At the GGA-PBEsol level, B20 MnSi (+1.2% uniaxial strain along [110]) shows a density of 6.126 g cm⁻³, an average nearest-neighbor distance ⟨dNN⟩ of 2.264 Å, a minimum first-shell coordination distance d_min of Si of 2.256 Å, a longest Si bond length in the first coordination shell of 2.796 Å and a mean lateral strain ε_lat of -0.259 %. When unstrained MnSi (cubic, P213) is measured, the density is 5.98 g/cm³.
According to MACE-MPA-0 (machine-learned potential), Al2 Ba1 Hf1 O6 (space group No. 155) has a ΔEf of -3.00 eV per atom.
According to RPBE, a sheet of NbSnSe4 has a workfunction of 5.39 eV.
According to GGA-PBEsol, As1 Nb3 P2 (space group No. 5) (remark: without LO-TO splitting) has a highest optical phonon frequency at Γ of 404 1/cm.